DFT results

| formula | space group | functional | result |
|---|---|---|---|
| LuAsSe | P4/nmm, tetragonal | r2SCAN+rVV10 | formation energy per atom -1.55 eV per atom |
| HgIn2Se4 | I-4 | HSE06+D3 | magnetization M 0.00 μB per atom |